First-principles data

crystal, symmetry, system, theory, remark, substitution energy [eV]
Pd3In, Pm-3m, "Sb substituting for Pd, 1 in 24", HSE06 hybrid DFT, doubtful, -1.42
intermetallic Pt2NiCu9, "P-3m1, #164", "Ga substitutional on Pt (GaPt), sublattice concentration 1/6", r2SCAN meta-GGA, -, -0.25
intermetallic TaIr2, "Pnma, #62", "Ti substitutional on Ta (TiTa), sublattice concentration 1/8", DFT (PBEsol), -, -0.44
Ca2Y3S6, C2/m, "N substituting for S (site 2 of 2), 1 in 18", HSE06 hybrid DFT, -, 1.66
dititanium carbide, "I4_1/amd, #141", "Ru substitutional on Ti (RuTi), sublattice concentration 1/16", r2SCAN meta-GGA, -, 1.51
intermetallic Ir2Rh7, "P-31m, #162", "Pt substitutional on Ir (PtIr), sublattice concentration 1/6", vdW-DF3-opt2, doubtful: it includes the strain energy of another functional's geometry, 0.07
TiNi3Ge2 (titanium nickel germanide), "P6_3/mmc, #194", "Si substitutional on Ge (SiGe), sublattice concentration 1/12", r2SCAN+rVV10, doubtful: it includes the strain energy of another functional's geometry, -0.56
Y2RhSi3 (yttrium rhodium silicide), "P6_3/mmc, #194", "Hf substitutional on Y (HfY) (next to 12 Si), sublattice concentration 1/8", PET-MAD-S 1.6 (machine-learned potential), -, 1.12
In2PbBr6 (indium lead bromide), "R3, #146", "Hg substitutional on In (HgIn) (site 1 of 2), sublattice concentration 1/8", AM05, doubtful: it includes the strain energy of another functional's geometry, 2.08
CsKCl2F2, "I4mm, #107", "Ba substitutional on Cs (BaCs), sublattice concentration 1/5", r2SCAN+D3(BJ)-ATM, -, -4.00
L12 PdCu3, -, "As substitutional on Cu (AsCu), sublattice concentration 1/24", MACE-MPA-0 (machine-learned potential), -, -0.03
GaSiTe4, I-4, "Br substituting for Te, 1 in 20", DFT (PBEsol), -, -0.87
TaPt3Se8 (tantalum platinum selenide), "P-3m1, #164", "P substitutional on Se (PSe) (site 2 of 4), sublattice concentration 1/24", OFR2, doubtful: it includes the strain energy of another functional's geometry, 0.61
Ru9Zn7Sb8 (ruthenium zinc antimonide), "Fm-3m, #225", "Ge substitutional on Sb (GeSb) (4-fold site), sublattice concentration 1/8", PET-MAD-S 1.6 (machine-learned potential), -, 0.24
Li2Ti6O13, C2/m, "Ta substituting for Ti (site 2 of 3), 1 in 12", DFT (PBEsol), -, 1.18
InSnSb (indium tin antimonide), "P3m1, #156", "Mg substitutional on In (MgIn), sublattice concentration 1/9", HSE06 hybrid DFT, doubtful: it includes the strain energy of another functional's geometry, -0.27
Ca6Sn2NF, "I4/mmm, #139", "As substitutional on Sn (AsSn), sublattice concentration 1/6", r2SCAN meta-GGA, -, 0.04
MgCd5Se4Te2, "P3m1, #156", "Bi substitutional on Se (BiSe) (site 3 of 4), sublattice concentration 1/12", OFR2, doubtful: it includes the strain energy of another functional's geometry, 2.55
Ga7P4As3, "Cm, #8", "Si substitutional on Ga (SiGa) (site 7 of 7), sublattice concentration 1/14", PET-MAD-S 1.6 (machine-learned potential), -, 0.85
intermetallic In6GaBi, "P4/mmm, #123", "Hg substitutional on In (HgIn) (next to 4 Ga and 8 In), sublattice concentration 1/24", DFT-LDA, doubtful: it includes the strain energy of another functional's geometry, -0.20
RbAgZnSe2, C2/m, "Ni substituting for Ag, 1 in 6", r2SCAN meta-GGA, -, 0.87
beta1-Cu3Al, -, "Ru substitutional on Al (RuAl), sublattice concentration 1/8", MS-B86bl, doubtful: it includes the strain energy of another functional's geometry, 2.09
Cr23C6 (chromium carbide), "Fm-3m, #225", "Si substitutional on C (SiC), sublattice concentration 1/6", SCAN, doubtful: it includes the strain energy of another functional's geometry, 1.83
ZrTi3N4 (zirconium titanium nitride), "I4/mmm, #139", "C substitutional on N (CN) (next to 4 Ti and 2 Zr), sublattice concentration 1/16", DFT-LDA, doubtful: it includes the strain energy of another functional's geometry, 2.51
Ti2ZnN MAX phase, -, "As substitutional on N (AsN), sublattice concentration 1/8", HSE06 hybrid DFT, doubtful: it includes the strain energy of another functional's geometry, 5.36
BaSbAs, "P2_1/m, #11", "Sr substitutional on Ba (SrBa), sublattice concentration 1/8", r2SCAN+SOC, doubtful: it includes the strain energy of another functional's geometry, 0.29
niobium subcarbide, "P-3m1, #164", "Al substitutional on Nb (AlNb), sublattice concentration 1/18", DFT (PBEsol), -, 1.21
RuAlO4, P21/c, "N substituting for O (next to 2 Al and 1 Ru), 1 in 24", DFT (PBEsol), doubtful, 3.44
intermetallic HfCuGaAl, "Pmmm, #47", "Au substitutional on Ga (AuGa), sublattice concentration 1/8", rev-vdW-DF2, doubtful: it includes the strain energy of another functional's geometry, 0.13
La6CoTe2 (lanthanum cobalt telluride), "P31m, #157", "Sr substitutional on La (SrLa) (13-fold site), sublattice concentration 1/18", DFT (PBEsol), -, 0.47
wolframite indium orthotantalate, "P2/c, #13", "Co substitutional on Ta (CoTa), sublattice concentration 1/4", vdW-DF2, doubtful: it includes the strain energy of another functional's geometry, 9.11
Mg3Zn5Se4Te4, "Pm, #6", "Li substitutional on Zn (LiZn) (site 1 of 5), sublattice concentration 1/10", DFT-LDA, doubtful: it includes the strain energy of another functional's geometry, -0.43